crystal; case; method; remark; result
pristine Ru(0001); "surface Ru atom (bonded to 9 Ru, and to 2 C of the adsorbate; level with the adsorbate-free surface's top heavy atom; one of 2 alike) beside intact adsorbed pyridine, adsorbed at an areal density of 0.99/nm²"; RPBE ΔSCF on r2SCAN+rVV10 geometries; its lab check passed, but had no case like this; "core-level Ru 3d5/2 binding energy (from the Fermi level, calibrated to one measured line) 279.75 eV; core-level Ru 3d5/2 binding-energy shift (relative to the substrate's own line) -0.24 eV"
gaseous GaCl3(PH3); name: trichloro(phosphine)gallium; ωB97M-V without VV10//ωB97X-D3(BJ); not checked against measurements; mean static electronic polarizability 14.6 Å³